First-principles data

ReTaSi (space group P-62m) (r2SCAN structure) was studied in r²SCAN+SOC, where its product ρλ of resistivity and mean free path (constant mean free path, along a) equals 22.5 ×10⁻¹⁶ Ω m², its product ρλ of resistivity and mean free path (constant mean free path, along c) equals 13.0 ×10⁻¹⁶ Ω m² and its product ρλ of resistivity and mean free path (constant mean free path, from the conductivity's mean over directions) equals 18.1 ×10⁻¹⁶ Ω m².
gamma-MoC (r2SCAN structure) was studied in r2SCAN, where its product ρλ of resistivity and mean free path (constant mean free path, along a) equals 16.0 ×10⁻¹⁶ Ω m², its product ρλ of resistivity and mean free path (constant mean free path, along c) equals 20.5 ×10⁻¹⁶ Ω m² and its product ρλ of resistivity and mean free path (constant mean free path, from the conductivity's mean over directions) equals 17.3 ×10⁻¹⁶ Ω m².
Within r2SCAN, BaPt (space group P63/mmc) (r2SCAN structure) is found to have a product ρλ of resistivity and mean free path (constant mean free path, along a) of 51.3 ×10⁻¹⁶ Ω m², a product ρλ of resistivity and mean free path (constant mean free path, along c) of 47.4 ×10⁻¹⁶ Ω m² and a product ρλ of resistivity and mean free path (constant mean free path, from the conductivity's mean over directions) of 49.9 ×10⁻¹⁶ Ω m².
Mo3Sb7 (space group Im-3m) (r2SCAN structure) was studied in PBEsol, where its product ρλ of resistivity and mean free path (constant mean free path) equals 22.8 ×10⁻¹⁶ Ω m².
AlNi2Lu2 (space group Immm) (r2SCAN structure, axes a < b < c) was studied in r2SCAN, where its product ρλ of resistivity and mean free path (constant mean free path, along a) equals 9.12 ×10⁻¹⁶ Ω m², its product ρλ of resistivity and mean free path (constant mean free path, along b) equals 27.5 ×10⁻¹⁶ Ω m², its product ρλ of resistivity and mean free path (constant mean free path, along c) equals 13.3 ×10⁻¹⁶ Ω m² and its product ρλ of resistivity and mean free path (constant mean free path, from the conductivity's mean over directions) equals 13.6 ×10⁻¹⁶ Ω m².
Within LAK, AuLa (space group Pnma) (r2SCAN structure, axes b < c < a) is found to have a product ρλ of resistivity and mean free path (constant mean free path, along a) of 23.6 ×10⁻¹⁶ Ω m², a product ρλ of resistivity and mean free path (constant mean free path, along b) of 28.3 ×10⁻¹⁶ Ω m², a product ρλ of resistivity and mean free path (constant mean free path, along c) of 21.5 ×10⁻¹⁶ Ω m² and a product ρλ of resistivity and mean free path (constant mean free path, from the conductivity's mean over directions) of 24.1 ×10⁻¹⁶ Ω m².
Within LAK, CuBaAs (space group P63/mmc) (r2SCAN structure) (remark: without dispersion, so weakly bound layers or chains may lie too far apart; its Fermi surface is small, so slight doping could change this greatly; it has a gap, or nearly one, in some functional, so may be no metal) is found to have a product ρλ of resistivity and mean free path (constant mean free path, along a) of 342 ×10⁻¹⁶ Ω m², a product ρλ of resistivity and mean free path (constant mean free path, along c) of 678 ×10⁻¹⁶ Ω m² and a product ρλ of resistivity and mean free path (constant mean free path, from the conductivity's mean over directions) of 410 ×10⁻¹⁶ Ω m².
NiLu (space group Pnma) (r2SCAN structure, axes b < c < a) was studied in r²SCAN+SOC, where its product ρλ of resistivity and mean free path (constant mean free path, along a) equals 13.4 ×10⁻¹⁶ Ω m², its product ρλ of resistivity and mean free path (constant mean free path, along b) equals 10.5 ×10⁻¹⁶ Ω m², its product ρλ of resistivity and mean free path (constant mean free path, along c) equals 26.2 ×10⁻¹⁶ Ω m² and its product ρλ of resistivity and mean free path (constant mean free path, from the conductivity's mean over directions) equals 14.4 ×10⁻¹⁶ Ω m².
TaCr2 (space group P63/mmc) (r2SCAN structure) was studied in HSE06, where its product ρλ of resistivity and mean free path (constant mean free path, along a) equals 14.8 ×10⁻¹⁶ Ω m², its product ρλ of resistivity and mean free path (constant mean free path, along c) equals 10.8 ×10⁻¹⁶ Ω m² and its product ρλ of resistivity and mean free path (constant mean free path, from the conductivity's mean over directions) equals 13.2 ×10⁻¹⁶ Ω m².
Sn4Li5Na (space group R3m) (r2SCAN structure) was studied in HSE06, where its product ρλ of resistivity and mean free path (constant mean free path, along a) equals 35.5 ×10⁻¹⁶ Ω m², its product ρλ of resistivity and mean free path (constant mean free path, along c) equals 37.9 ×10⁻¹⁶ Ω m² and its product ρλ of resistivity and mean free path (constant mean free path, from the conductivity's mean over directions) equals 36.3 ×10⁻¹⁶ Ω m².
Bi2Tl (space group P6/mmm) (r2SCAN structure) was studied in r²SCAN+SOC (remark: without dispersion, so weakly bound layers or chains may lie too far apart; the lattice has imaginary phonons at 295 K in one or more functionals), where its product ρλ of resistivity and mean free path (constant mean free path, along a) equals 14.5 ×10⁻¹⁶ Ω m², its product ρλ of resistivity and mean free path (constant mean free path, along c) equals 10.7 ×10⁻¹⁶ Ω m² and its product ρλ of resistivity and mean free path (constant mean free path, from the conductivity's mean over directions) equals 13.0 ×10⁻¹⁶ Ω m².
Zr5Pd9P7 (space group Amm2) (r2SCAN structure, axes a < c < b) was studied in PBEsol, where its product ρλ of resistivity and mean free path (constant mean free path, along a) equals 53.6 ×10⁻¹⁶ Ω m², its product ρλ of resistivity and mean free path (constant mean free path, along b) equals 88.0 ×10⁻¹⁶ Ω m², its product ρλ of resistivity and mean free path (constant mean free path, along c) equals 42.9 ×10⁻¹⁶ Ω m² and its product ρλ of resistivity and mean free path (constant mean free path, from the conductivity's mean over directions) equals 56.2 ×10⁻¹⁶ Ω m².
hexagonal NbB2 was studied in LAK (remark: not checked against measurements), where its product ρλ of resistivity and mean free path (constant mean free path, along a) equals 6.03 ×10⁻¹⁶ Ω m², its product ρλ of resistivity and mean free path (constant mean free path, along c) equals 5.87 ×10⁻¹⁶ Ω m² and its product ρλ of resistivity and mean free path (constant mean free path, averaged over directions) equals 5.97 ×10⁻¹⁶ Ω m².
Within HSE06, Sn3GaHf5 (space group P63/mcm) (r2SCAN structure) is found to have a product ρλ of resistivity and mean free path (constant mean free path, along a) of 29.5 ×10⁻¹⁶ Ω m², a product ρλ of resistivity and mean free path (constant mean free path, along c) of 13.0 ×10⁻¹⁶ Ω m² and a product ρλ of resistivity and mean free path (constant mean free path, from the conductivity's mean over directions) of 20.7 ×10⁻¹⁶ Ω m².
Within r2SCAN, Ni4YP2 (space group P42/mnm) (r2SCAN structure) is found to have a product ρλ of resistivity and mean free path (constant mean free path, along a) of 18.9 ×10⁻¹⁶ Ω m², a product ρλ of resistivity and mean free path (constant mean free path, along c) of 12.9 ×10⁻¹⁶ Ω m² and a product ρλ of resistivity and mean free path (constant mean free path, from the conductivity's mean over directions) of 16.4 ×10⁻¹⁶ Ω m².
ScRh3Si7 (space group R-3c) (r2SCAN structure) was studied in HSE06, where its product ρλ of resistivity and mean free path (constant mean free path, along a) equals 72.0 ×10⁻¹⁶ Ω m², its product ρλ of resistivity and mean free path (constant mean free path, along c) equals 193 ×10⁻¹⁶ Ω m² and its product ρλ of resistivity and mean free path (constant mean free path, from the conductivity's mean over directions) equals 90.9 ×10⁻¹⁶ Ω m².